Simulation summary

NdBO<sub>3</sub> (space group P-1)
functional: DFT (r2SCAN)
D<sub>calc</sub>: 5.52 g/cm³

Sr2ZnPtO6 (space group I4/m)
functional: DFT (r2SCAN)
D<sub>calc</sub>: 7.12 g/cm³

CeSb (space group P4/mmm)
functional: r2SCAN+rVV10
D<sub>calc</sub>: 7.56 g/cm³

SnNiRh<sub>2</sub> (space group I4/mmm)
functional: DFT (r2SCAN)
D<sub>calc</sub>: 11 g/cm³

SnGaPd<sub>2</sub>Ba (space group P4/nmm)
functional: DFT (r2SCAN)
D<sub>calc</sub>: 7.76 g/cm³

Y2Pd2Pt4B (space group I4/mmm)
functional: DFT (r2SCAN)
D<sub>calc</sub>: 13.4 g/cm³

FeAgF<sub>5</sub> (space group C2/c)
functional: r2SCAN+U
D<sub>calc</sub>: 4.26 g/cm³

Mo<sub>3</sub>Se<sub>2</sub>S<sub>4</sub> (space group P-6m2)
functional: r2SCAN+rVV10
D<sub>calc</sub>: 5.44 g/cm³